DFT results

We ran rev-vdW-DF2 on the reaction Ti(CH3)2Cp2(g) + 4 SiHCl3(g) + 4 H2(g) → TiSi2(s) + 2 SiCl4(g) + 6 C2H4(g) + 4 HCl(g) (remark: this method missed its lab check, putting depositions too far uphill) and found that its electronic reaction energy ΔE_r is 3.96 eV, its Gibbs free energy of reaction at 200 °C and 1 bar partial pressure of each gas is 1.86 eV, its Gibbs free energy of reaction at 300 °C and 1 bar partial pressure of each gas is 1.34 eV and its Gibbs free energy of reaction at 400 °C and 1 bar partial pressure of each gas is 0.85 eV.